First-principles data

Formula	Space group	Functional	Result
cubic BaSnO3	Pm-3m	r2SCAN+rVV10	formation energy -2.6 eV per atom
calcite-type indium borate	-	GGA-PBE	shear modulus 68 GPa; Young's modulus 176 GPa
BaMnO(PO4)	#12	r2SCAN+U	largest atomic moment 3.27 μB; magnetisation 0.00 T; lead of parallel spins over the best other order -34 meV per magnetic atom
TlInTeSe	Fmmm	rev-vdW-DF2	formation energy -0.4 eV per atom
potassium copper tantalum sulfide (K2CuTaS4)	#70	r²SCAN	magnetic moment 0.0 μB per atom
intermetallic ScPt6Be3	#186	r²SCAN	volume 14 Å³ per atom
CrVTeBr3	Pmc21	HSE	band gap by HSE06 0.84 eV
SrInSiH	P3m1	r2SCANh	theoretical band gap 1.1 eV